At the PBEsol on HSE06 geometries level, interstitial Zn in silicon-I (charge +1, spin 1/2, about Td symmetry, nucleus: Zn with 10 Si at 2.47 to 2.77 Å, part of the defect and with the most spin) (remark: probably depends on the cell's size; the isotropic part lacks core polarization) shows an a_iso(⁶⁷Zn) of 603 MHz and a ⁶⁷Zn dipolar hyperfine coupling T (A∥ = a_iso + 2T) of 0.00 MHz. According to PBEsol on HSE06 geometries, a pair made of interstitial F and Ga-site Al in InGaZnO4 (IGZO) (space group P2/m) (Ga and Zn ordered in rows, charge +2, spin 3/2, about C1 symmetry, nucleus: Zn with 4 O at 1.94 to 2.00 Å, 4.23 Å from the atom with the most spin) (remark: the isotropic part lacks core polarization) has an a_iso(⁶⁷Zn) of -5.19 MHz and a ⁶⁷Zn dipolar hyperfine coupling T (A∥ = a_iso + 2T) of 0.87 MHz. At the r²SCAN on HSE06 geometries level, a pair made of a vacant Zn site and Zn-site Al in wurtzite zinc oxide (charge +1, spin 1, about Cs symmetry, nucleus: Zn with 4 O at 1.93 to 2.01 Å, 2.01 Å from the atom with the most spin, mean of 2 alike) (remark: the isotropic part lacks core polarization) shows an a_iso(⁶⁷Zn) of -9.91 MHz and a ⁶⁷Zn dipolar hyperfine coupling T (A∥ = a_iso + 2T) of 1.30 MHz.